First-principles data

| formula | symmetry | method | result |
|---|---|---|---|
| Lu6Ge4O17 | P2/c | DD-r2SCANH with spin-orbit coupling | excess of the least direct gap over the band gap by DD-r2SCANH 0.00 eV |
| garnet-type La3Lu2Ga3O12 | - | r2SCAN | net magnetic moment 0.0 μB/atom |
| In5Bi2Te | I4/mcm | r2SCAN+rVV10 | net magnetic moment 0.0 μB/atom |
| Al2Te3 | Pmmn | optB86b-vdW | net magnetic moment 0.0 μB/atom |